Calculated properties

PBEsol predicts that CeHf3O8 in Pm-3m, No. 221 (remark: doubtful: the cell and its end members may not have kept one structure) has a ΔH_mix relative to CeO2 (Fm-3m) and HfO2 (Fm-3m) of 45.65 meV/atom. PBEsol gives CeHfO4 in P4/mmm, No. 123 (remark: doubtful: the cell and its end members may not have kept one structure) a ΔH_mix relative to CeO2 (Fm-3m) and HfO2 (Fm-3m) of 59.20 meV/atom.